First-principles data

Compound, Symmetry, Case, Method, Remark, Result
amorphous indium zinc oxide with an atomic In:Zn ratio of 1:3, -, "In atom (bonded to 6 O at 2.14 to 2.36 Å), defect-free, melt-quenched sample 4", r²SCAN with semicore states, "such values missed their lab check, which had only other elements; a learned potential made the glass", ¹¹⁵In quadrupolar coupling constant C_Q -189 MHz
amorphous InGaZnO4 with 6.9 OH per nm², -, "N atom (bonded to 2 C and Ti, and to Ga of the surface) of intact adsorbed Ti(NMe2)4, coverage 0.86 per nm²", HSE06 ΔSCF on r²SCAN+rVV10 geometries, "its lab check passed, but had no case like this; one small patch, and a learned potential made the glass; the surface is metastable, as it has a lower form", nitrogen 1s ionisation energy referred to the adsorbate-free surface's vacuum level after calibration against a single measured line 403.37 eV
GaMe3 adsorbed on α-quartz SiO2(0001) with 9.7 geminal silanols per nm², -, "coverage 0.70 per nm², intact", RPA+rSE@PBEsol//r²SCAN+rVV10, not checked against measurements, E_ad (negative values indicate attraction to the surface) -0.63 eV
single N-for-O substitution in an amorphous oxide with cation composition In:Ga:Zn = 2:1:1, -, "on a fourfold-coordinated O site with Zn (1.91, 1.95 Å) and In (2.18, 2.28 Å) neighbors in the defect-free host", HSE06, "a learned potential made the glass; not checked against measurements, and a related check on crystals missed; the RPA puts such levels lower in energy; one site in one model", (−1/+1) charge transition level below the CBM 0.83 eV
"SO2 adsorbed on hydroxylated monoclinic HfO2(-111), with 2.3 terminal OH and 2.3 bridging OH per nm²", -, "coverage 0.76 per nm², intact", rev-vdW-DF2//r²SCAN+rVV10, not checked against measurements, E_ad (negative values indicate attraction to the surface) -1.29 eV
an isolated pair of neutral Br and W atoms, -, "lowest electronic state found, relative to the separate atoms", scalar-relativistic r²SCAN, not checked against measurements, pair potential V(r) at r = 0.35 Å 8844.3 eV; pair potential V(r) at r = 0.4 Å 6039.9 eV; pair potential V(r) at r = 0.45 Å 4258.9 eV; pair potential V(r) at r = 0.5 Å 3054.9 eV; pair potential V(r) at r = 0.6 Å 1597.3 eV; pair potential V(r) at r = 0.7 Å 891.0 eV
reaction cyclo[CH2CH2CH2CHCHCH]* → chd* + H* on Ru/Si-terminated CsCl-type RuSi(110), -, "chd: 1,3-cyclohexadiene", RPBE//rev-vdW-DF2, not checked against measurements, "reaction energy relative to isolated adsorbed species, without coadsorbate interactions 0.15 eV"
"BSG (Si₃₀B₈O₇₂, B:Si = 4:15)", -, "reaction Si-O + H2O → Si-OH + H-O of one molecule with one Si-O bond, one bond selected for low E_TS, r = 1.62 Å, CN(attacked Si) = 4 O, CN(leaving O) = 2 Si, θ(Si–O–Si) = 149°", PBE0-D3(BJ) on r²SCAN+rVV10 geometries, the glass is a bond-switching model, "calculated Γ-point band gap of the cell before the molecule is introduced 8.28 eV; calculated cell bandgap at the Γ point with the molecule adjacent, prior to reaction 7.91 eV; calculated zone-centre energy gap of the cell at the reaction's saddle point 8.03 eV; calculated Γ-point electronic gap of the cell in the reaction's final state 8.28 eV"
InAs, #216, "Be on In's site at the coherent twin boundary on (111), rotation twin, q = -1", r²SCAN, -, "net atomic charge of Be from Bader analysis, site nearest the fault plane 1.57 e; shortest interatomic distance from Be at the site adjacent to the fault plane (closest site) 2.339 Å; Bader charge on Be in the bulk-like region far from the fault 1.57 e; nearest-neighbor distance of Be far from the fault 2.337 Å"
diamond cubic Si, Fd-3m, "In on Si's site next to interstitial Fe, charge +1, spin 2, about Cs symmetry, nucleus: In with 4 Si at 2.50 to 2.65 Å and 1 Fe at 2.77 Å, part of the defect, 2.77 Å from the atom with the most spin", r²SCAN on HSE06 geometries, -, Voronoi spin population of the atom 0.085 electrons
amorphous indium gallium oxide with an atomic In:Ga ratio of 1:1, -, "Ga atom (bonded to 5 O; 3.17 Å from the defect) at an O vacancy holding two H (charge +2; as one H on metal and a hydroxyl; the missing O was bonded to 1 In and 2 Ga; nearest metals In at 2.0 Å, Ga at 2.2 Å, Ga at 2.2 Å, Ga at 3.2 Å and In at 3.3 Å)", HSE06 on r²SCAN geometries, such values missed their lab check; a learned potential made the glass; the structure isn't a minimum in HSE06, ⁷¹Ga quadrupole coupling C_Q (eQV_zz/h) 20.6 MHz
SiI_ads → I_ads + Si_ads step on the Si-terminated Mo₃Si(110) surface, -, -, r²SCAN+rVV10//rev-vdW-DF2, not checked against measurements, "reaction energy relative to isolated adsorbed species, without coadsorbate interactions -0.35 eV"
the gas-phase dissociative ionization e⁻ + ClCN → CCl + N⁺ + 2 e⁻, -, parent molecule: cyanogen chloride, r²SCAN-D4//ωB97X-D3(BJ), -, thermodynamic threshold energy at 0 K 22.51 eV
BaPtSn₃, #107, r2SCAN-relaxed structure, PBEsol + Boltzmann transport with a constant relaxation time, the same calculation in r2SCAN missed its lab check on Hall coefficients for a constant mean free path, "low-field Hall coefficient R_0 for H ∥ a at T = 295 K 3.49 ×10⁻¹⁰ m³/C; ordinary weak-field Hall coefficient at 295 K with the field along the c axis (negative for electron-like carriers) 7.25 ×10⁻¹⁰ m³/C; ordinary Hall effect (OHE) coefficient averaged over orientations at 295 K (weak field, negative for electrons) 4.75 ×10⁻¹⁰ m³/C"
F in place of O at the 180° domain wall on (010) in polar orthorhombic (Pca21) HfO2, -, "with the tetragonal pattern reversed and the polar layers in register, which is locally Pbca, charge +1, defect at (0.25, 0.25, 0.25) of the non-polar parent's cell, 4-fold O site, one defect per 53 Å² of wall, wall moving with oxygen crossing the cation plane", PBEsol on r²SCAN+rVV10 geometries, not checked against measurements, energy barrier for moving the defect-free domain wall over the same wall area 0.806 eV
dissociation of gas-phase PtI⁺ into Pt⁺ and I, -, -, ωB97M-V//ωB97X-D3(BJ), "not checked against measurements; includes a large, rough spin-orbit shift; the ion may have a lower form", dissociation energy at 0 K 2.37 eV
a single Nb adatom on two layers of pseudomorphic Nb on Mo(110), -, -, PBEsol, not checked against measurements; functionals disagree on its spin; the added element's arrangement is assumed, adatom migration barrier for hopping in the most favorable direction 0.189 eV
amorphous In-Ga-Zn oxide (In:Ga:Zn = 10:1:1), -, "O atom (bonded to 2 In, 1 Ga and 1 Zn at 1.87 to 2.46 Å), defect-free, quenched sample 1", LAK on r²SCAN geometries, such values missed their lab check; a learned potential made the glass, C_Q (e²qQ/h) of ¹⁷O 3.25 MHz
"freestanding Hf₀.₅Zr₀.₅O₂ membrane with (011) faces and 8 cation layers, derived from the polar oIII polymorph (Pca2_1)", -, "polar axis: c, ordering: alternate Hf and Zr planes, adsorbate loading per face: 3 H₂O per 37 Å²", r²SCAN+rVV10, "this method missed its lab check; includes the effect of the field from its faces' net charge; rough, as the bare film leaves this phase", [E(slab + n H₂O) − E(bare slab) − n E(H₂O)]/n -1.266 eV
clean W(110) surface, -, "C atom (in CH3; bonded to 3 H, and to 3 W of the surface) of reacted SiMe2(NMe2)2 (split into C5H15N2Si (on W) and CH3 (on W)), surface coverage 0.88 nm⁻²", r²SCAN ΔSCF on r²SCAN+rVV10 geometries, "its lab check passed, but had no case like this; other products may be lower", "binding energy of the C 1s photoemission line (zero at the Fermi level, calibrated using one measured line) 284.50 eV"
unsupported 8-cation-layer ZrO₂ (011) slab cleaved from the monoclinic P21/c phase, -, "HF adsorbed on both faces, 1 per 38 Å² on each", r²SCAN+rVV10, not checked against measurements; sensitive to the arrangement of H, unsigned vacuum potential jump ΔV_vac between opposite faces 0.00 eV; IP − IP_bare (each from the bulk valence band edge and averaged over both faces) 1.29 eV
CH₃CNHC* → CH₃CNC* + H* on Ru(101̄5), -, -, harmonic transition-state theory on RPBE//rev-vdW-DF2, -, "log10(k_1/s⁻¹), forward step, T = 200 °C 1.2; log10(k_1/s⁻¹), forward step, T = 300 °C 3.3; log10(k_1/s⁻¹), forward step, T = 400 °C 4.7; log10 of the reverse rate constant in s⁻¹ at 300 °C, per site at unit coverages 0.8"
"free-standing porous h-BN monolayer (one six-atom ring missing, 6 edge atoms capped with one H each) interacting with a single Cl₂ molecule", -, -, RPBE-D3(0) on r²SCAN+rVV10 geometries, "r2SCAN+rVV10 missed its lab check on the few such cases measured; bonds of the sheet break open; the molecule pulls one of the sheet's atoms from its place; HCl comes free of the sheet; one such state, which may not be the lowest", energy relative to the free gas (dissociated) -2.53 eV
gas-phase dissociative electron attachment e⁻ + RuMe(CO)2 → Ru(CO)2⁻ + CH3, -, -, r²SCAN-D4//ωB97X-D3(BJ), not checked against measurements, thermodynamic threshold energy at 0 K 0.64 eV